DFT results

| Formula | Space group | System | Functional | Remark | Result |
|---|---|---|---|---|---|
| α-Al₂O₃ | - | lanthanum–oxygen defect pair (La_{Al}–Oᵢ), minimum-energy configuration at every charge state | HSE06 | the supercell may bias an open shell's anisotropy; not checked against measurements | min eig(P_ij), elastic dipole tensor, q = +1, E_F − E_VBM = 0 (positive for expansion) 35.0 eV; second-largest principal value of the elastic dipole tensor P_ij at q = +1 with the Fermi level at the valence band edge (positive sign for expansion) 42.1 eV; most positive principal value of the elastic dipole tensor for charge state +1, Fermi level pinned at the VBM (positive for an expansive defect) 53.9 eV |
| β-Ga₂O₃ | - | carbon–zirconium defect pair (CO–ZrGa), minimum-energy configuration at every charge state | HSE06 | the pair may not be bound; not checked against measurements | min eig(P_ij), elastic dipole tensor, q = +1, E_F − E_VBM = 0 (positive for expansion) -0.5 eV; second-largest principal value of the elastic dipole tensor P_ij at q = +1 with the Fermi level at the valence band edge (positive sign for expansion) 18.2 eV; most positive principal value of the elastic dipole tensor for charge state +1, Fermi level pinned at the VBM (positive for an expansive defect) 18.3 eV |
| HfO2 | Pca21 | Sr on Hf's site next to Sr on Hf's site, in its lowest form at each charge | HSE06 | the supercell may bias an open shell's anisotropy; not checked against measurements | minimum principal component of the elastic dipole tensor for q = 0 (positive = expansive) 29.0 eV; second-largest principal component of the elastic dipole tensor for charge state 0 (positive if the defect expands the lattice) 40.4 eV; highest principal component of the elastic dipole tensor, P_max (charge state 0, positive for expansion of the host) 45.8 eV |